DFT results

Formula & Space group & System & Method & WF [eV] \\
\hline
Nb3Cr & Fm-3m & (110) surface, 4.5 Å film & hybrid DFT (HSE06) & 4.35 \\